compound	symmetry	system	functional	result
ordered GaAs$_{0.25}$Sb$_{0.75}$	R3m	(0001) biaxial strain, ε = +4.5%	PBEsol	(0001) out-of-plane strain -2.126 %
MoS$_{2}$	-	ultrathin sheet	PBE0@PBE	calculated minimum vertical band gap 2.833 eV
Sr$_{2}$CP$_{2}$Cl$_{2}$	C2/m	-	PW91	volume 27.5 Å^3/atom
zinc-blende BeS	F-43m	-	PBE	calculated minimum vertical band gap 5.588 eV
Co$_{3}$Si	P6$_{3}$/mmc	spin-unpolarized	r2SCAN	electronic density of states near the Fermi level (within about 0.2 eV) 0.913 states/eV per atom
ordered NbW$_{0.5}$Mo$_{0.5}$Se$_{4}$	Imm2	(010) biaxial strain, ε = +3%	GFN1-xTB (tight binding)	electronic density of states near the Fermi level (within about 0.4 eV) 0.539 states/eV per atom; elastic strain energy 14.74 meV per atom; direction-averaged in-plane stress σ$_{ip}$ (positive for tension) 3.981 GPa
ordered ZnGa$_{0.5}$Al$_{1.5}$O$_{4}$	Cm	(100) biaxial strain, ε = +0.8%	PBEsol	volume 10.2 Å^3/atom
GaBNAs	P-6m2	+2% uniaxial strain along [11-20], other dimensions held	PET-OMAD-S+D3(BJ) (machine-learned potential)	elastic strain energy 7.193 meV per atom; uniaxial stress (+ tensile, − compressive) 7.256 GPa